Calculated properties

Crystal  Space group  Case  Theory  Remark  Result
ScIrGa  Pnma, no. 62  -  r2SCAN+rVV10  doubtful: it includes the strain energy of another functional's geometry  E_form -0.96 eV per atom
Ir2Ni4In2C  P4/mmm, no. 123  neutral point defect In_Ir, relative to the pure elements, supercell of 36 atoms  PBEsol  -  formation energy E_f 1.41 eV
BaSrNiF6  P3m1, no. 156  -  SCAN+rVV10  -  E_form -3.63 eV per atom
Pt4GaSn  P4/mmm, no. 123  -  r2SCAN+SOC  -  near-Fermi-level density of states (DOS, window half-width ≈ 0.4 eV) 0.342 states/eV per atom
GeSi3  Pmmn, no. 59  (001) facet, slab thickness 21.9 Å, H-passivated  SCAN  doubtful: it includes the strain energy of another functional's geometry  γ (relative to bulk and molecular H2) 0.614 J m-2
BaScAgS2Se  Cmcm, no. 63  (110) facet, 3.8 Å thick  vdW-DF-C09  -  E_vac − E_VBM 4.20 eV
Mg6In8Ga  R-3, no. 148  neutral point defect V_In (next to 1 Ga, 7 In and 5 Mg), relative to the pure elements, supercell of 30 atoms  r2SCAN  doubtful: it includes the strain energy of another functional's geometry  formation energy E_f 0.24 eV
Bi2Si2O7  C2/m, no. 12  -  GW (G0W0@HSE06)  -  computed bandgap energy 4.18 eV
CoVS3  P21/m, no. 11  (100) facet, 5.8 Å thick  GAM  doubtful: it includes the strain energy of another functional's geometry  surface energy 0.41 J m-2
AgAt  F-43m  (110) surface, 14.1 Å film  r2SCAN+D3(BJ)  doubtful: the cells may differ in a second way, such as a distortion that only some of them made, so their differences needn't come from the stated change  E_vac − E_CBM 4.52 eV
YAgSSe  R-3m, no. 166  (0001) facet, 10.9 Å thick  HISS  -  computed minimum direct band gap 2.987 eV
Fe3CoPt4Ni6  Pm  -  MACE-MPA-0 (machine-learned potential)  -  cell volume per atom 12.9 Å3/atom
La3Cr2N6  I4/mmm, no. 139  (101) facet, 3.7 Å thick  HSE06  -  near-Fermi-level density of states (DOS, window half-width ≈ 0.2 eV) 0.069 states/eV per atom; near-EF spin polarization 100 %
MnFe5Ni  R3m, no. 160  point defect Co_Fe (site 4 of 5), with 5% cobalt  r2SCAN  -  length of lattice vector a 2.573 Å; lattice parameter c 44.33 Å; doped-site bond distance d_avg, averaged over the 12 nearest neighbours 2.580 Å; ΔV_atom/V_atom 1.409 %
MgSn2  P-62m, no. 189  point defect Au_Mg, substitution level 1/12  MACE-MPA-0 (machine-learned potential)  -  substitutional energy -0.19 eV
Ag12InSn3  P4/mmm, no. 123  neutral point defect V_Sn (site 2 of 2), relative to the pure elements, supercell of 32 atoms  PBEsol  -  formation energy E_f 0.97 eV
Ba2MgAu6Al  R-3m, no. 166  -  r2SCAN  -  computed bandgap energy 0.00 eV
BaZn2Sb2  P4/nmm, no. 129  (100) facet, 7.6 Å thick  LDA  doubtful: it includes the strain energy of another functional's geometry  surface energy 0.62 J m-2
MgCd5Te6  P2, no. 3  point defect Bi_Cd (site 3 of 3), substitution level 1/10  LDA  doubtful: it includes the strain energy of another functional's geometry  substitutional energy 1.79 eV
Rh4Cu3NiAl4  Amm2  -  PBEsol  -  cell volume per atom 15.3 Å3/atom
MoPd3  I4/mmm  -  rev-vdW-DF2  -  near-Fermi-level density of states (DOS, window half-width ≈ 0.2 eV) 0.777 states/eV per atom; ⟨vF⟩ 3.727 10⁵ m/s
TaRuRhGa  I-4m2, no. 119  point defect Zn_Ga, substitution level 1/8  HSE06  -  near-Fermi-level density of states (DOS, window half-width ≈ 0.4 eV) 0.229 states/eV per atom
Ga5As2Sb3  I-4m2, no. 119  (100) facet, 6.3 Å thick  GAM  -  E_vac − E_VBM 4.52 eV
AlB3P2As2  P3m1, no. 156  neutral point defect V_As (3-fold site), relative to the pure elements, supercell of 32 atoms  PBEsol  -  formation energy E_f 2.08 eV